Calculated properties

At the TM level, a Nb atom occupying a Si lattice site (NbSi) in wurtzite-stannite Cu₂ZnSiS₄ (1 out of 4) (remark: doubtful) shows a calculated widest gap near the Fermi level of 0.692 eV. In the lab, undoped Cu2ZnSiS4 (wurtz-stannite, Pmn21) shows a band gap of 2.97 eV (300 K, indirect).
According to r2SCAN+rVV10, a neutral Cr vacancy (site 2 of 3) in TlCr5S8 in C2/m (28-atom cell) (remark: not the ground state) has a net spin moment of the cell of 24 μB and a largest spin moment on one atom of 2.863 μB.
At the mBEEF level, a neutral vacant W site (VW) (site 2 of 2) in TaW₂CrN₄ in P1, no. 1 (32-atom supercell, referenced to the pure elements) (remark: doubtful: it includes the strain energy of another functional's geometry) shows a defect formation energy of -1.55 eV.
At the DFT (r2SCAN) level, neutral Au on the Ni site (AuNi) in ScNi₂Au in P4/mmm, no. 123 (32-atom supercell, referenced to the pure elements) shows a defect formation energy of 0.55 eV.